compound	case	method	IAO charge on Mn [e]	H3SiO4 ligand charge (IAO) [e]	mean IAO partial charge on the H₂O ligands [e]	highest IAO charge on any H atom [e]	integrated spin density on Mn
[Mn(H3SiO4)(H2O)5]²⁺ dissolved in water	octahedral, quintet, ligand bound by 1 O, protonated at O ×3; ligand, in any protonation state: silicate	ωB97M-V/SMD//B3LYP-D4 with no outer waters	1.74	-0.41	0.13	0.458	3.83